DFT results

| formula | symmetry | system | theory | remark | result |
|---|---|---|---|---|---|
| Co3BSn | Pm-3m | +0.75% shear strain between [001] and [110] | MACE-MPA-0 (machine-learned potential) | - | E(ε) − E(0) 0.124 meV atom⁻¹; shear stress τ 0.454 GPa |
| gamma-Si3N4 | - | +1.6% uniaxial strain along [110], other dimensions held | PET-OMAD-S (machine-learned potential) | - | E(ε) − E(0) 4.430 meV atom⁻¹; axial stress under uniaxial loading (tensile positive) 10.46 GPa |
| wolframite-type TaGaO4 | - | -1% biaxial strain in the (010) plane | DFT (r2SCAN) | - | E(ε) − E(0) 2.584 meV atom⁻¹; average in-plane stress (tensile positive) -3.919 GPa |
| ZnMg5 | #38 | +3% biaxial strain in the (100) plane | PET-OMAD-S (machine-learned potential) | - | E(ε) − E(0) 8.216 meV atom⁻¹; average in-plane stress (tensile positive) 2.002 GPa |
| Au2Li2SeS | #12 | +1% biaxial strain in the (010) plane, other dimensions held | PET-MAD-S 1.6 (machine-learned potential) | - | E(ε) − E(0) 0.979 meV atom⁻¹; average in-plane stress (tensile positive) 0.601 GPa |
| C | #166 | +1% uniaxial strain along [0001] | GFN1-xTB (tight binding) | - | E(ε) − E(0) 0.076 meV atom⁻¹; axial stress under uniaxial loading (tensile positive) 0.254 GPa |
| Sn2La2O7 pyrochlore | - | +3% uniaxial strain along [110], other dimensions held | DFT (r2SCAN) | - | E(ε) − E(0) 10.19 meV atom⁻¹; axial stress under uniaxial loading (tensile positive) 7.858 GPa |
| SnFe7 | #139 | -2% uniaxial strain along [001] | DFT-PBEsol | - | E(ε) − E(0) 1.688 meV atom⁻¹; axial stress under uniaxial loading (tensile positive) -1.751 GPa |
| 2H-ScCuO2 | P63/mmc | +4.5% shear strain between [11-20] and [1-100] | MACE-MPA-0 (machine-learned potential) | - | E(ε) − E(0) 5.684 meV atom⁻¹; shear stress τ 3.078 GPa |
| PbGeSi4N8 | #82 | +4.5% shear strain between [100] and [001] | DFT-PBEsol | - | E(ε) − E(0) 9.689 meV atom⁻¹; shear stress τ 6.317 GPa |
| AlAsSiS | #156 | +1% biaxial strain in the (0001) plane, other dimensions held | PET-OMAD-S+D3(BJ) (machine-learned potential) | doubtful: it relaxed to a cell whose proportions differ from the given one's by over 8% | E(ε) − E(0) 1.920 meV atom⁻¹; average in-plane stress (tensile positive) 1.496 GPa |
| CuPtZr4 | #97 | +1% biaxial strain in the (100) plane | EAM (force field) | - | E(ε) − E(0) 0.603 meV atom⁻¹; average in-plane stress (tensile positive) 0.468 GPa |
| MoHfTi2C4 | #12 | +1.5% biaxial strain in the (001) plane | CHGNet 0.3.0 (machine-learned potential) | - | E(ε) − E(0) 5.743 meV atom⁻¹; average in-plane stress (tensile positive) 5.479 GPa |
| LiRb2AsF6 | #225 | -3.6% uniaxial strain along [001], other dimensions held | r2SCAN+D3(BJ) | - | E(ε) − E(0) 5.955 meV atom⁻¹; axial stress under uniaxial loading (tensile positive) -3.407 GPa |
| AlFe2Hf | #225 | +2% uniaxial strain along [110], other dimensions held | SevenNet-0 (machine-learned potential) | - | E(ε) − E(0) 3.858 meV atom⁻¹; axial stress under uniaxial loading (tensile positive) 4.295 GPa |
| CdHg4Se3STe | C2221 | +2% biaxial strain in the (010) plane | DFT (r2SCAN) | - | E(ε) − E(0) 2.688 meV atom⁻¹; average in-plane stress (tensile positive) 0.685 GPa |
| LaAsO4 | #141 | -3% biaxial strain in the (001) plane, other dimensions held | hybrid DFT (HSE06) | doubtful: two programs disagree under PBEsol | E(ε) − E(0) 23.11 meV atom⁻¹ |
| SnBi2SrO6 | #146 | -0.8% biaxial strain in the (10-10) plane | DFT-PBEsol | - | E(ε) − E(0) 0.519 meV atom⁻¹; average in-plane stress (tensile positive) -0.518 GPa |
| Sn2TiS3Se3 | #146 | -2% uniaxial strain along [11-20] | rev-vdW-DF2 | - | E(ε) − E(0) 2.596 meV atom⁻¹; axial stress under uniaxial loading (tensile positive) -1.599 GPa |
| Pb3Ba | #166 | +0.8% biaxial strain in the (0001) plane | PET-OMat-S (machine-learned potential) | - | E(ε) − E(0) 0.725 meV atom⁻¹; average in-plane stress (tensile positive) 0.403 GPa |
| SnPt3Se8 | C2/m | +2.25% shear strain between [010] and [100] | r2SCAN+D3(BJ) | - | E(ε) − E(0) 0.462 meV atom⁻¹; shear stress τ 0.288 GPa |
| A15 V3Sn | Pm-3n | -1.5% biaxial strain in the (111) plane, other dimensions held | DFT (r2SCAN) | - | E(ε) − E(0) 8.113 meV atom⁻¹; average in-plane stress (tensile positive) -5.824 GPa |
| Ga4In2TeS3Se2 | #8 | +4.5% shear strain between [010] and [001] | PET-OMAD-S+D3(BJ) (machine-learned potential) | - | E(ε) − E(0) 1.305 meV atom⁻¹; shear stress τ 0.385 GPa |
| Pt4TiZr2Si4 | #71 | -1.2% uniaxial strain along [010] | MACE-MPA-0 (machine-learned potential) | - | E(ε) − E(0) 1.598 meV atom⁻¹; axial stress under uniaxial loading (tensile positive) -2.669 GPa |